Calculated properties

| compound | case | functional | dipole moment [D] | ⟨Co–N⟩ [angstrom] |
|---|---|---|---|---|
| gaseous Co(C10H16BN4)2 (C10H16BN4 has SMILES Cc1cc(C)n([BH2-]n2nc(C)cc2C)n1) | from the crystal structure (P21/c, Z = 4, primitive cell) | rev-vdW-DF2 | 3.10 | 1.960 |